DFT results

According to MACE-MPA-0 (machine-learned potential), the neutral Va$_\text{In}$ defect (site 1 of 2) in In$_6$LaY [P$\bar{6}$m2] (24-atom cell, from the pure elements) has a defect formation energy of 1.00 eV.